Simulation summary

AgCuIn2Se4 (I-4) / r²SCAN+rVV10 / theoretical density: 5.76 g/cm^3 / energy relative to the most stable decomposition products: 4 meV/atom / cohesive energy E_c: 3.44 eV atom⁻¹
Nd2Ho2Ir3 (R-3m) / r2SCAN / theoretical density: 12.21 g/cm^3 / energy relative to the most stable decomposition products: -3 meV/atom / density of states at the Fermi level: 0.38 per eV per atom
ordered HgSe0.5S0.5 (P-4m2) / LDA / theoretical density: 8.13 g/cm^3 / energy relative to the most stable decomposition products: 5 meV/atom / density of states at the Fermi level: 0.01 per eV per atom
CaIn (Pm-3m) / r²SCAN+rVV10 / theoretical density: 4.62 g/cm^3 / energy relative to the most stable decomposition products: 8 meV/atom / cohesive energy E_c: 3.01 eV atom⁻¹ / density of states at the Fermi level: 0.42 per eV per atom
Ba2Bi3 (Immm) / r2SCAN / theoretical density: 7.61 g/cm^3 / energy relative to the most stable decomposition products: -10 meV/atom / cohesive energy E_c: 3.11 eV atom⁻¹ / density of states at the Fermi level: 0.46 per eV per atom
Ti2SnO6 (P-31m) / r2SCAN / theoretical density: 5.33 g/cm^3 / energy relative to the most stable decomposition products: 45 meV/atom / cohesive energy E_c: 6.09 eV atom⁻¹
strontium disulfide (SrS2) (I4/mcm) / r²SCAN+rVV10 / theoretical density: 3.55 g/cm^3 / energy relative to the most stable decomposition products: 3 meV/atom / cohesive energy E_c: 4.34 eV atom⁻¹
ScNiB2 (Pnma) / r2SCAN / theoretical density: 5.05 g/cm^3 / energy relative to the most stable decomposition products: 34 meV/atom / cohesive energy E_c: 5.96 eV atom⁻¹ / density of states at the Fermi level: 0.35 per eV per atom
La4AuTe3 (Cmmm) / r2SCAN / theoretical density: 7.04 g/cm^3 / energy relative to the most stable decomposition products: 15 meV/atom / cohesive energy E_c: 4.83 eV atom⁻¹ / density of states at the Fermi level: 0.70 per eV per atom
Ba2ThZrO6 (C2/m) / r2SCAN / theoretical density: 6.97 g/cm^3 / energy relative to the most stable decomposition products: 35 meV/atom / cohesive energy E_c: 6.86 eV atom⁻¹
Ta2WOs (Fm-3m) / r2SCAN / theoretical density: 18.73 g/cm^3 / energy relative to the most stable decomposition products: -39 meV/atom / cohesive energy E_c: 8.35 eV atom⁻¹ / density of states at the Fermi level: 0.23 per eV per atom
RbBa2P5O15 (Pc) / r²SCAN+rVV10 / theoretical density: 3.69 g/cm^3 / energy relative to the most stable decomposition products: 7 meV/atom / cohesive energy E_c: 5.57 eV atom⁻¹